Relaxed structures from a DFT study of the gas-phase abstraction Ta(CH3)3Cl2 + NH2 → Ta(CH2)(CH3)2Cl2 + NH3

They can include metastable forms and fragments. Learned potentials proposed many of the starting structures.

The products' complex (3 C, 2 Cl, 11 H, 1 N and 1 Ta atoms, doublet), relaxed in ωB97X-D3(BJ):
18
pbc="F F F"
Ta 0.638 -0.168 0.572
C -1.263 -0.683 1.527
H -1.342 -1.777 1.64
H -1.174 -0.254 2.542
H -2.193 -0.295 1.086
C -0.332 1.741 0.49
H -1.339 -0.132 -1.47
H 0.257 2.665 0.366
H -1.407 1.964 0.559
C 1.572 0.587 -1.254
H 2.179 -0.23 -1.684
H 2.276 1.363 -0.901
H 0.953 1.034 -2.045
Cl 2.139 0.415 2.22
Cl 1.322 -2.45 0.372
N -0.746 -0.9 -1.173
H -1.337 -1.669 -0.876
H -0.201 -1.21 -1.971

The reactants' complex (3 C, 2 Cl, 11 H, 1 N and 1 Ta atoms, doublet), relaxed in ωB97X-D3(BJ):
18
pbc="F F F"
Ta 0.569 -0.062 0.172
C -1.627 -1.351 1.57
H -1.971 -0.356 1.862
H -1.058 -1.943 2.288
H -2.124 -1.863 0.744
C -1.08 -0.216 -1.244
H -0.666 0.326 -2.12
H -1.305 -1.24 -1.57
H -2.013 0.287 -0.953
C 2.3 0.559 -0.911
H 2.051 0.533 -1.987
H 2.62 1.578 -0.65
H 3.123 -0.152 -0.734
Cl 1.218 -0.056 2.413
Cl 1.015 -2.333 -0.271
N -0.215 1.742 0.398
H -0.948 2.184 -0.137
H 0.111 2.363 1.129
